Q: What does LDA give for WC-type MoN in P-6m2?
A: The D(E) averaged from about 0.2 eV below to about 0.2 eV above EF is 0.549 states/eV per atom and the average Fermi velocity is 6.243 10⁵ m/s.